First-principles data

| crystal | symmetry | system | experiment | functional | remark | electron effective mass m* [m_0] |
|---|---|---|---|---|---|---|
| YScAlN3 | C2/c, monoclinic | - | - | DFT (r2SCAN) | - | 0.34 |
| MgZnI4 | P2/m, monoclinic | 2D slab, 2-layer | - | PBEsol+D3(BJ) | - | 0.52 |
| Pb4HfTiSn2O12 | I4mm, tetragonal | - | - | LAK | doubtful | 1.11 |
| Na3YIn2S6 | C2/m, monoclinic | - | - | DFT (PBE) | doubtful | 0.59 |
| In4AlGaP6 | P1, triclinic | - | - | PBE+D4 | - | 0.09 |
| Sb2Te3 | Pnma, orthorhombic | - | - | PBE+D3 | doubtful | 0.10 |
| YBiSbO4Br | I4/mmm, tetragonal | - | - | DFT (r2SCAN) | - | 0.26 |
| Sc8AlGaN10 | P-1 | - | - | DFT-LDA | doubtful: the gap is so narrow that the bands may be inverted | 0.27 |
| InGaBAlP4 | Pm, monoclinic | - | - | DFT (r2SCAN) | - | 0.45 |
| Mg5CdPb6O12 | I4mm, tetragonal | - | - | rVV10 | - | 0.35 |
| Zn3SSeTe | P3m1 | - | - | DFT (PBEsol) | - | 0.10 |
| In2AlGaO6 | Cm | - | - | DFT (PBEsol) | - | 0.25 |
| Ba2Ca2HfTi3O12 | P-4, tetragonal | - | - | DFT-LDA | doubtful | 0.69 |
| BeAlGaO4 | P2_1/m, monoclinic | - | - | DFT-LDA | - | 0.42 |
| Lu4AlGa3O12 | R3, rhombohedral | - | - | DFT (PBE) | - | 0.34 |
| BiSbSeTe2 | R3m, rhombohedral | 2D slab, 1 ML | - | RPBE+D3 | - | 0.11 |
| brucite MgH2O2 | - | 2D slab, 3-layer | - | PBE+D3(BJ) | - | 0.83 |
| Al3InGaAs5 | Pm, monoclinic | - | - | DFT (PBE) | - | 0.07 |
| Sn2GeZnO4 | Pm | - | - | mBJ | - | 0.63 |
| InGaScAlO6 | Cm, monoclinic | - | - | DFT (PBE) | - | 0.33 |
| ScInSiGeO7 | P1, triclinic | - | - | DFT (r2SCAN) | - | 0.44 |
| Cd2HfTiO6 | R3, rhombohedral | - | - | vdW-DF2 | - | 0.46 |
| InTe | P63/mmc | - | InTe (tetragonal, I4/mcm): electron mass = 0.09 m_e | PBE+D3 | - | 0.07 |
| 2H-WSSe | - | 2D slab, 2-layer | - | DFT (PBE) | - | 0.61 |